TiWC$_{2}$ (space group P6$_{3}$/mmc), compare: mixture
functional: PBEsol against the same mixture
PBEsol energy relative to the mixture of competing phases: -12 meV/atom

Tm$_{2}$In (space group P6$_{3}$/mmc), compare: mixture
functional: PBEsol against the same mixture
PBEsol energy relative to the mixture of competing phases: -20 meV/atom

tetragonal RbCrF$_{3}$ perovskite, compare: mixture
functional: PBEsol against the same mixture
PBEsol energy relative to the mixture of competing phases: 136 meV/atom

CoSnO3 (space group R-3), compare: mixture
functional: PBEsol against the same mixture
PBEsol energy relative to the mixture of competing phases: 213 meV/atom